Simulation summary

[transition-state theory on HSE06-D3(BJ)//r2SCAN+rVV10] hydroxylated (101) face of α-cristobalite (SiO₂) bearing 4.9 Q³ silanols per nm², etch step (*O)2SnF2 + HF(g) → (*O)SnF3···*OH (HF adding across the Sn-O back bond; once the site has reacted with 1 HF; Sn in place of the reacting Si atom; the site also has a dative bond to *OH), periodic slab with a lateral area of 1.63 nm² (remark: r2SCAN+rVV10 missed its lab check on barriers): log10 of the rate of crossing the barrier in s⁻¹ (from the gas at 1 Torr, per free site, 250 °C) = 4.6, log10 of the rate of crossing the barrier in s⁻¹ (from the gas at 1 Torr, per free site, 600 °C) = 3.7, log10 of the rate constant of crossing the barrier in s⁻¹ (from the adsorbed state, 25 °C) = 8.7, log10 of the rate constant of crossing the barrier in s⁻¹ (from the adsorbed state, 250 °C) = 10.4, log10 of the rate constant of crossing the barrier in s⁻¹ (from the adsorbed state, 600 °C) = 11.3
[transition-state theory on RPBE//r2SCAN+rVV10] Si(100)-(2×1), with one Cl on each dimer atom, etch step (*Si)2(*SiCl)SiCl + CF2(g) → (*Si)(*SiCl)SiCl-CF2-*Si (CF2 inserting into the Si-Si back bond), 1.18 nm² cell (remark: r2SCAN+rVV10 missed its lab check on barriers): log10 of the rate of crossing the barrier in s⁻¹ (from the gas at 1 Torr, per free site, 25 °C) = -20.8, log10 of the rate of crossing the barrier in s⁻¹ (from the gas at 1 Torr, per free site, 250 °C) = -11.6, log10 of the rate of crossing the barrier in s⁻¹ (from the gas at 1 Torr, per free site, 600 °C) = -6.6
[transition-state theory on r2SCAN+rVV10] clean Si(001)-(2×1), reaction SiH3Cl(g) → SiH2Cl* + H* (dissociative adsorption) at the two atoms of one dimer (bare Ge and bare Ge), 2.36 nm² slab cell (remark: this method missed its lab check on barriers): log10 of the rate of crossing the barrier in s⁻¹ (from the gas at 1 Torr, per free site, 400 °C) = 1.3, log10 of the rate of crossing the barrier in s⁻¹ (from the gas at 1 Torr, per free site, 600 °C) = 1.5, log10 of the rate of crossing the barrier in s⁻¹ (from the gas at 1 Torr, per free site, 800 °C) = 1.7, log10 of the rate of crossing the barrier in s⁻¹ (from the gas at 1 Torr, per free site, 1000 °C) = 1.8, log10 of the rate constant of crossing the barrier in s⁻¹ (from the adsorbed state, 400 °C) = 8.4, log10 of the rate constant of crossing the barrier in s⁻¹ (from the adsorbed state, 600 °C) = 9.1
[transition-state theory on RPBE//r2SCAN+rVV10] clean Ge(001)-(2×1), reaction SiH3CH3(g) → SiH2CH3* + H* (dissociative adsorption) at the two atoms of one dimer (bare Ge and bare Ge), 2.56 nm² slab cell (remark: r2SCAN+rVV10 missed its lab check on barriers): log10 of the rate of crossing the barrier in s⁻¹ (from the gas at 1 Torr, per free site, 300 °C) = -5.1, log10 of the rate of crossing the barrier in s⁻¹ (from the gas at 1 Torr, per free site, 400 °C) = -4.0, log10 of the rate of crossing the barrier in s⁻¹ (from the gas at 1 Torr, per free site, 500 °C) = -3.2
[transition-state theory on rev-vdW-DF2//r2SCAN+rVV10] 4H-SiC (0001̄) surface with the remaining sites H-covered, reaction SiHCl3(g) → SiHCl2* + Cl* (dissociative adsorption) at two neighbouring top atoms (bare C and bare C), 0.98 nm² slab cell (remark: r2SCAN+rVV10 missed its lab check on barriers; a spin crossing wasn't calculated; its electronic state is in doubt): log10 of the rate of crossing the barrier in s⁻¹ (from the gas at 1 Torr, per free site, 1100 °C) = 1.7, log10 of the rate of crossing the barrier in s⁻¹ (from the gas at 1 Torr, per free site, 1350 °C) = 1.8, log10 of the rate of crossing the barrier in s⁻¹ (from the gas at 1 Torr, per free site, 1600 °C) = 1.9, log10 of the rate constant of crossing the barrier in s⁻¹ (from the adsorbed state, 1100 °C) = 10.9
[transition-state theory on rev-vdW-DF2//r2SCAN+rVV10] amorphous Si₃N₄ terminated with 4.3 F atoms and 4.3 NH groups per nm², etch step (*N)2SiF2 + CH3F(g) → (*N)SiF3 + *N(CH3) (CH3F breaking the Si-N back bond; once the site has reacted with 1 HF), reacting Si: initial d(Si-F) = 1.58, 1.58 Å, d(Si-N) = 1.72, 1.74 Å, 1.72 Å bond broken, 1.16 nm² supercell (remark: r2SCAN+rVV10 missed its lab check on barriers; its edge-sharing tetrahedra may be unusually reactive; one patch of a glass that a learned potential made; one site of one small amorphous model; the surface is metastable, as it has a lower form): log10 of the rate of crossing the barrier in s⁻¹ (from the gas at 1 Torr, per free site, 25 °C) = -36.2, log10 of the rate of crossing the barrier in s⁻¹ (from the gas at 1 Torr, per free site, 250 °C) = -19.8, log10 of the rate of crossing the barrier in s⁻¹ (from the gas at 1 Torr, per free site, 600 °C) = -10.8, log10 of the rate constant of crossing the barrier in s⁻¹ (from the adsorbed state, 25 °C) = -32.3, log10 of the rate constant of crossing the barrier in s⁻¹ (from the adsorbed state, 250 °C) = -13.7, log10 of the rate constant of crossing the barrier in s⁻¹ (from the adsorbed state, 600 °C) = -3.8